Simulation summary

DFT-PBEsol predicts that the (110) facet of Ag$_{4}$Pt$_{5}$ (I4/mmm) (12.0 Å film) has a DOS near E$_{F}$ (about ±0.2 eV) of 0.856 states/eV per atom.
vdW-DF-cx predicts that the (100) facet of Au$_{4}$Pd$_{3}$Y (Immm) (9.9 Å film) has a DOS near E$_{F}$ (about ±0.2 eV) of 0.367 states/eV per atom.
DFT-r2SCAN gives the (110) facet of ordered MgIn$_{0.75}$Ga$_{0.25}$ (P4/mmm) (11.3 Å film) (remark: doubtful) a DOS near E$_{F}$ (about ±0.2 eV) of 0.495 states/eV per atom.
DFT-PBEsol gives a (11-20)-cut slab of Cu$_{3}$Sr (about 10 Å thick, with Ag for the outermost Cu) (remark: doubtful) a DOS near E$_{F}$ (about ±0.2 eV) of 0.464 states/eV per atom.